Calculated properties

HSE06 on r2SCAN geometries predicts that an In atom (bonded to 5 O; to 6 O without the defect; 2.20 Å from the defect) at an O vacancy (charge 0; the missing O was bonded to 2 In and 2 Zn; nearest metals Zn at 1.6 Å, In at 1.9 Å, In at 2.2 Å, Zn at 2.4 Å and In at 3.5 Å) in amorphous In-Ga-Zn oxide (In:Ga:Zn = 2:1:1) (remark: such values missed their lab check, which had only other elements; a learned potential made the glass) has a quadrupole coupling constant C_Q of ¹¹⁵In of -131 MHz.
HSE06 on r2SCAN+rVV10 geometries gives 2H-WS2:Nb (P63/mmc, [Nb] = 7.7×10²⁰ cm⁻³, 4.17% of W sites) (bulk layered structure, periodically repeated neutral impurities, r2SCAN+rVV10 lattice of the pure host, spin-orbit coupling not included) (remark: this method missed its lab check) a computed doping-induced band gap change between the host-like band edges of -0.087 eV.
a mean-field microkinetic model on rev-vdW-DF2 (worse than guessing on published processes) gives thermal ALD, film: MoSi2, starting surface: tetragonal MoSi2(112), Si-terminated, pulse sequence: MoF6, Si2H6 (doses: 10 Pa for 2 s then 100 Pa for 10 s, with 5 s purges) (remark: this model missed its lab check; some by-products' volatility is assumed; saturation is unsure, as dense layers rebuild the surface; rests on which adsorbates are assumed to crowd each other; the precursor may go on decomposing, so the real window may end far lower; a dose's limit may be the assumed depth at some temperatures) an onset temperature of the ALD window in a scan from 50 to 400 °C of 225 °C and an upper edge of the ALD window within the scanned range of 50 to 400 °C of 400 °C.
HSE06 on r2SCAN geometries gives a Zn atom (bonded to 4 O; 3.43 Å from the defect) at interstitial H (charge -1; as H on metal; nearest metals Zn at 1.7 Å, In at 1.9 Å, Zn at 2.5 Å, Ga at 3.0 Å and In at 3.1 Å) in In-Ga-Zn oxide (amorphous, 3:1:1 metal atomic ratio) (remark: such values missed their lab check; a learned potential made the glass; usually not the lowest form at this charge) a nuclear quadrupole coupling constant C_Q of ⁶⁷Zn of -24.4 MHz.
HSE06 on r2SCAN+rVV10 geometries predicts that rutile TiO2 with 2 Ti replaced by Ge in a supercell of 8 formula units (single stress-free SQS cell, Cm) (remark: not checked against measurements) has a computed Eg of 3.32 eV.
LAK on r2SCAN geometries predicts that the O atom (of those within 4 Å) whose 1s level changes most at an O vacancy holding two H (charge 0) in In-Ga-Zn oxide (amorphous, 1:1:2 metal atomic ratio) (remark: such values missed their lab check; a learned potential made the glass; some sites include a lasting rearrangement of the glass) has a 5-site mean of the magnitude of C_Q = eQV_zz/h for O-17 of 2.94 MHz, a 5-site minimum of the magnitude of C_Q = eQV_zz/h for O-17 of 1.64 MHz, an upper end of the range of ¹⁷O C_Q magnitudes across 5 sites of 5.01 MHz and a 1σ spread in the magnitude of C_Q(¹⁷O) across 5 sites of 1.50 MHz.
HSE06 hybrid DFT gives interstitial N2 in an amorphous In–Ga–Zn oxide with atomic ratio In:Ga:Zn = 10:1:1 (at a site next to a void, relaxing in charge state 0 to molecular N2 with one N not bonded to any metal and the other bonded to Zn at 2.32 Å, Fermi level at the CBM, relative to N2 gas) (remark: a learned potential made the glass; not checked against measurements; without dispersion; one site in one model) a charged-state formation energy (q = 0) of 2.01 eV.
CCSD(T)//ωB97X-D3(BJ) predicts that the reaction MnH(CO)2(g) → Mn(CO)2(g) + H(g) (remark: not checked against measurements; a ground state's spin is unsure; spin-contaminated) has a bond dissociation energy at 0 K of 2.50 eV.
scalar-relativistic r2SCAN predicts that a single gas-phase pair of neutral As and Cs atoms (in the lowest electronic state located) has a HOMO energy at 0.3 Å of -3.17 eV, a HOMO energy at 0.35 Å of -2.41 eV, a HOMO energy at 0.4 Å of -2.61 eV, a HOMO energy at 0.45 Å of -3.64 eV, a HOMO energy at 0.5 Å of -2.85 eV and a HOMO energy at 0.6 Å of -3.93 eV.
ωB97M-V/C-PCM//B3LYP-D4 gives the reaction of the HF2⁻ anion with Sn(OH)3–OSn(OH)3 (model compound for SnO2) that cleaves the Sn–O linkage in water (no further explicit waters, etchant at 1 mol/L, a path on which the metal first binds the new group) (remark: this method missed its lab check; the metal has fewer neighbors than in many solids, so may react far more easily than its film; the metal may hold too few waters; with so few waters the separated reactants lie too high, so the etchant seems too reactive; ωB97M-V's barriers on metals are below measured ones; forms with a further bridge, which can be much lower, were left out) a maximum Gibbs energy rise from the reactants or any on- or off-path minimum to a later transition state at 25 °C of 117.7 kJ/mol and a common logarithm of the transition-state theory (TST) rate per bond per second in 1 molar etchant at 25 °C of -7.8.
TASK gives interstitial H near the interface of amorphous Al2O3 on β-Ga2O3(-201) (4.0 Å into the β-Ga2O3 from interface 2, bonded to 1 O at charge +1, bonded to 2 Ga at charge -1) (remark: one site in one model; the same calculation in HSE06 missed its lab check) an E(+1/-1) − EV(β-Ga2O3) of 3.84 eV.
ωB97M-V/SMD//B3LYP-D4 gives the fourth transition state in the aqueous cleavage of the Si-N bond of Si(NH2)2F-NHSiH3 (a cluster model of silicon nitride) by water (2 further explicit waters, in pure water, associative path; at this point: H transfer) a Si–N(leaving group) Wiberg bond index of 0.42, a partial charge on the central Si from IAO population analysis of 1.81 e and an IAO charge on the leaving N of -0.94 e.
r2SCAN+rVV10//rev-vdW-DF2 predicts that adsorbed SiIOH on Si-terminated Mo5Si3(110) (remark: the same calculation in rev-vdW-DF2 missed its lab check) has a formation energy relative to H2O(g), SiH4(g), HI(g) and H2(g) of -2.78 eV.
HSE06 (partly with r2SCAN force constants) + T-matrix and Boltzmann transport predicts that a W-for-B substitution in zinc-blende boron monophosphide (F-43m) (q = -1, defect density 1×10²⁰ cm⁻³, without phonon-carrier scattering) (remark: the same calculation in r2SCAN missed its lab check on dopants that give free carriers; from a small supercell, whose images affect the defect strongly) has a phonon thermal conductivity at 200 K of 157 W/(m·K), a phonon thermal conductivity at 400 K of 98.1 W/(m·K) and a phonon thermal conductivity at 600 K of 76.5 W/(m·K).
rev-vdW-DF2 predicts that SiHCl2 adsorbed on Si-terminated CoSi2(111) with 16.1 × 10¹⁴ atoms/cm² of predeposited Si (slab cell with a surface area of 1.12 nm²) has a total net Bader charge summed over the adsorbate atoms of -0.07 e, a Δφ on adsorption of 0.03 eV and a highest harmonic vibrational frequency of the adsorbate of 2158 1/cm.
rev-vdW-DF2 predicts that CH3NHC adsorbed on the Rh(111) surface has a closest C(ads)–Rh(surf) contact of 1.97 angstrom, a longest carbon-nitrogen bond length in the adsorbate of 1.46 angstrom, a d_N–H of the adsorbed species of 1.02 angstrom and a d_C–H of the adsorbed species of 1.10 angstrom.
r2SCAN ΔSCF on r2SCAN+rVV10 geometries predicts that a surface Ru atom (bonded to 2 H and 9 Ru; level with the adsorbate-free surface's top heavy atom) beside intact adsorbed Zr(NMe2)4 on Ru(0001) surface with a monolayer of hydrogen adsorbed at fcc hollow sites (coverage = 0.99/nm2) (remark: its lab check passed, but had no case like this; partly dissociated, with a bond stretched by over 18%; a bond of the surface opens) has an EB(Ru 3d5/2) (EF = 0, calibrated to one experimental line) of 279.70 eV, a Ru 3d5/2 core-level shift with respect to the substrate line of -0.30 eV, a Ru 3d5/2 core-level shift excluding final-state screening, relative to the same line of the substrate of -0.24 eV and a final-state component of the Ru 3d5/2 CLS (referenced to the substrate line) of -0.06 eV.
rev-vdW-DF2 gives one aluminum atom replacing silicon 2.1 Å into CsCl-type RuSi from the (110) facet terminated by ruthenium and silicon an Al height above the topmost atoms of the clean surface of -2.12 angstrom, a displacement Δr of Al from its nominal lattice site of 0.02 angstrom, a r(Al–nearest Ru) of 2.49 angstrom, a r(Al–nearest Si) of 2.90 angstrom, an AIM atomic charge q_Al of 2.05 e and a largest host-lattice atomic displacement u_max of 0.06 angstrom.
r2SCAN+rVV10 predicts that the etch step *Mg + *OH + HCl(g) → *Mg-Cl + H2O(g) (HCl turning OH into H2O) on hydroxylated MgO(111), with 13.1 bridging OH per nm² (A_cell = 0.91 nm²) has a computed pre-reaction bandgap of the thin slab with surface states of 3.23 eV and a computed thin-slab E_gap incl. surface states after reaction and desorption of any volatile product of 3.28 eV.
r2SCAN+rVV10 predicts that a free-standing (100) slab of antipolar orthorhombic (Pbca) HfO2 with 6 cation layers (indexing cell: 10.0 × 5.2 × 5.0 Å, surface substitution: O → 2 F, count on each face: 2 per 26 Å² cell) (remark: not checked against measurements) has an avg. bond length of surface F (CN = 2) of 2.12 angstrom, an average Bader charge on surface F atoms bonded to 2 cations of -0.74 e, an avg. bond length of surface O (CN = 4) of 2.19 angstrom and an average Bader charge on surface O atoms bonded to 4 cations of -1.33 e.
ωB97M-V//ωB97X-D3(BJ) gives the gas-phase dissociative ionization e⁻ + Al(SiH3)2 → Al(SiH3)⁺ + SiH3 + 2 e⁻ (remark: not checked against measurements) an Eth (thermochemical, 0 K) of 8.88 eV.
RPBE gives NbIr (Pmma) (remark: the lattice has imaginary phonons at 295 K in one or more functionals) a unit cell dimension a of 13.8766 angstrom, a unit-cell edge length b of 2.8834 angstrom and a unit cell dimension c of 4.8897 angstrom.
DFT (PBEsol) predicts that wurtzite GaN doped with 41.7% Sc on the cation sites (film orientation (0001), biaxial strain +3%, one Ga28Sc20N48 SQS, switching path: uniform, via layered hexagonal) (remark: the same calculation in r2SCAN+rVV10 missed its lab check; real films switch at far lower fields) has an intrinsic Ec from the steepest slope of the path (forward) of 11.0 MV/cm and an intrinsic Ec from the steepest slope of the path (backward) of 11.1 MV/cm.
ωB97X-D3(BJ) gives gaseous TeO2Br2⁺ (doublet, cation of: dibromodioxotellurium) a θ_O-Te-O of 112 deg.